Calculated properties

When a (001) superlattice of anatase TiO2 and GeO2 (1 and 1 cation planes in turn, stress-free) is calculated with DFT-PBEsol (remark: not checked against measurements), the energy relative to 0.5 anatase TiO2 + 0.5 rutile GeO2 is 141.1 meV per formula unit.